YCrS3 in Pnma; r²SCAN; density-of-states mass of the electrons 0.56 mₑ; electron mass in the lightest direction 0.36 mₑ; electron mass in the heaviest direction 0.87 mₑ; electrons' distance to the next band at their edge 0.56 eV; density-of-states mass of the holes 0.67 mₑ; hole mass in the lightest direction 0.34 mₑ
monoclinic HgSb2S4 in C2/m; r2SCAN+D4; density-of-states mass of the electrons 0.52 mₑ; electrons' least distance to the next band, among the states near their edge 1.04 eV; electron mass in the lightest direction 0.41 mₑ; electron mass in the heaviest direction 0.86 mₑ; electrons' distance to the next band at their edge 1.21 eV; density-of-states mass of the holes 0.76 mₑ
monoclinic Rb2TlAgBr6 in P21/c; r2SCAN+rVV10; density-of-states mass of the electrons 0.67 mₑ; electron mass in the lightest direction 0.47 mₑ; electron mass in the heaviest direction 0.76 mₑ; electrons' distance to the next band at their edge 1.62 eV; density-of-states mass of the holes 3.17 mₑ; hole mass in the lightest direction 0.70 mₑ
orthorhombic CsIO3 in Pmn21; r2SCAN+rVV10; density-of-states mass of the electrons 0.66 mₑ; electron mass in the lightest direction 0.46 mₑ; electron mass in the heaviest direction 1.19 mₑ; electrons' distance to the next band at their edge 0.41 eV; density-of-states mass of the holes 0.90 mₑ; hole mass in the lightest direction 0.66 mₑ
orthorhombic LiAg3O2 in Ibam; r²SCAN; density-of-states mass of the electrons 1.145 mₑ; electron mass in the lightest direction 1.046 mₑ; electron mass in the heaviest direction 1.291 mₑ; electrons' distance to the next band at their edge 0.60 eV; density-of-states mass of the holes 0.908 mₑ; hole mass in the lightest direction 0.377 mₑ
orthorhombic CaZn2O3 in Cmc21; r²SCAN; density-of-states mass of the electrons 0.339 mₑ; electron mass in the lightest direction 0.34 mₑ; electron mass in the heaviest direction 0.351 mₑ; electrons' distance to the next band at their edge 3.20 eV; density-of-states mass of the holes 2.872 mₑ; hole mass in the lightest direction 1.373 mₑ
monoclinic Cu3Al3Ge8Se14 in C2; r²SCAN; density-of-states mass of the electrons 2.02 mₑ; electron mass in the lightest direction 0.28 mₑ; electron mass in the heaviest direction 3.49 mₑ; electrons' distance to the next band at their edge 0.14 eV; density-of-states mass of the holes 1.11 mₑ; hole mass in the lightest direction 1.04 mₑ
rhombohedral ZnBr2 in R-3m; r2SCAN+D4; density-of-states mass of the electrons 1.11 mₑ; electrons' least distance to the next band, among the states near their edge 2.84 eV; electron mass in the lightest direction 0.46 mₑ; electron mass in the heaviest direction 0.69 mₑ; electrons' distance to the next band at their edge 2.93 eV; density-of-states mass of the holes 7.20 mₑ
Mg2SbI in P-3m1; r2SCAN+rVV10; density-of-states mass of the electrons 1.19 mₑ; electron mass in the lightest direction 0.44 mₑ; electron mass in the heaviest direction 0.72 mₑ; electrons' distance to the next band at their edge 1.84 eV; density-of-states mass of the holes 2.36 mₑ; hole mass in the lightest direction 0.57 mₑ
PbCN2 in C2/m; r2SCAN+rVV10; density-of-states mass of the electrons 0.60 mₑ; electron mass in the lightest direction 0.43 mₑ; electron mass in the heaviest direction 0.83 mₑ; electrons' distance to the next band at their edge 0.77 eV; density-of-states mass of the holes 2.35 mₑ; hole mass in the lightest direction 0.35 mₑ
tetragonal NaScO2 in I41/amd; r²SCAN; density-of-states mass of the electrons 0.93 mₑ; electron mass in the lightest direction 0.62 mₑ; electron mass in the heaviest direction 2.26 mₑ; electrons' distance to the next band at their edge 1.45 eV; density-of-states mass of the holes 3.73 mₑ; hole mass in the lightest direction 1.59 mₑ
cubic ThTaN3 in Pm-3m; r2SCAN+rVV10; density-of-states mass of the electrons 0.98 mₑ; electron mass in the lightest direction 0.22 mₑ; electron mass in the heaviest direction 0.22 mₑ; electrons' distance to the next band at their edge 0.00 eV; density-of-states mass of the holes 0.54 mₑ; hole mass in the lightest direction 0.30 mₑ